Calculated properties

crystal; symmetry; method; result
BaPt3As; Cmcm; r²SCAN; "shortest Pt–As distance 2.42 Å; shortest Ba–Pt distance 3.07 Å"
NbCrIr2; P4/mmm; r²SCAN; "shortest Cr–Ir distance 2.73 Å; shortest Nb–Ir distance 2.73 Å"
ScZn3; Pnma; r²SCAN; "dNN(Zn–Zn) 2.49 Å; shortest Sc–Zn distance 2.83 Å"
Fe2Rh4ZnAl; P4/mmm; r²SCAN; "shortest Fe–Rh distance 2.57 Å; shortest Rh–Al distance 2.57 Å; shortest Rh–Zn distance 2.59 Å"
SrCaAgGa; F-43m; r²SCAN; "shortest Ca–Ga distance 3.28 Å; shortest Sr–Ag distance 3.28 Å"
Rb3Pa2UN6; C2/m; r²SCAN; "shortest U–N distance 2.29 Å; shortest Pa–N distance 2.32 Å; shortest Rb–N distance 3.11 Å"
Ti3CuGa2; P4/mmm; r²SCAN; "shortest Ti–Cu distance 2.69 Å; dNN(Ga–Ga) 2.79 Å; dNN(Ti–Ti) 2.79 Å"
Sc3RhGaAl2Sn2; Amm2; r²SCAN; "shortest Rh–Al distance 2.59 Å; shortest Rh–Ga distance 2.63 Å; shortest Sc–Rh distance 2.72 Å; shortest Al–Sn distance 2.77 Å"